Computed values

Cd4HgS2Te3 [Cm], +2% biaxial strain in the (100) plane / MACE-MPA-0 (machine-learned potential) / cell volume per atom 32.9 Å³/atom
RuRhAl₂ [P4/mmm] / MACE-MPA-0 (machine-learned potential) / cell volume per atom 13.5 Å³/atom
ordered ScHf₂.₅Zr₀.₅N [Amm2], -1.5% biaxial strain parallel to (100) / PET-OMat-S (machine-learned potential) / cell volume per atom 18.3 Å³/atom
ordered Hf₀.₇₅Ti₀.₂₅N [Cmmm], -1% biaxial strain parallel to (100) / DFT (r2SCAN) / cell volume per atom 10.9 Å³/atom